Computed values

crystal  symmetry  system  theory  hole conductivity effective mass (directional harmonic mean) [m₀]  strain energy [meV/atom]  avg. in-plane stress (+ = tension) [GPa]
KLiNb2S6  R3, #146  under biaxial strain of +1% in the (10-10) plane  PBEsol  0.657  0.644  0.493